bridgmanite (MgSiO3) (space group Pnma), Cu substituting for Mg, 1 in 8 / LDA (remark: doubtful: it includes the strain energy of another functional's geometry) / substitution energy E_sub 5.80 eV
Pt2Bi3Te (space group P-3), P substituting for Te, 1 in 6 / r²SCAN+SOC (remark: doubtful: it includes the strain energy of another functional's geometry) / substitution energy E_sub 0.53 eV
Ag4SSe (space group P4mm), Pb substituting for Ag, 1 in 16 / LDA (remark: doubtful: it includes the strain energy of another functional's geometry) / substitution energy E_sub 0.27 eV
α-Si3N4 (space group P31c), Au substituting for Si (site 2 of 2), 1 in 12 / rVV10 (remark: doubtful: it includes the strain energy of another functional's geometry) / substitution energy E_sub 9.47 eV